Calculated properties

Calculations on CaRh₃Si₂ (P6/mmm) with r²SCAN+SOC yield a volume of 16 Å³/atom.
Calculations on Ru₂Ir₃Co (Amm2) with PBEsol yield a volume of 13 Å³/atom.
Calculations on La₂Pt₂Pd₄B (I4/mmm) with PBEsol yield a volume of 17 Å³/atom.
Calculations on CSi5 (R32) (-1% biaxial strain in the (0001) plane) with N12 yield a volume of 15 Å³/atom.
With r²SCAN, we obtain for In₃AuAl₃Ge₂ (P6̄2m) a volume of 20 Å³/atom.
With PET-OMat-S (machine-learned potential), we obtain for CdIrLi2 (I4/mmm) a volume of 15 Å³/atom.
Calculations on DySnO (P4/nmm) with HSE12s (remark: not the ground state) yield a volume of 20 Å³/atom.
Calculations on La₃TiAl₂O₉ (P3̄m1) (-3% (112̄0) biaxial strain) with MACE-MPA-0 (machine-learned potential) yield a volume of 11 Å³/atom.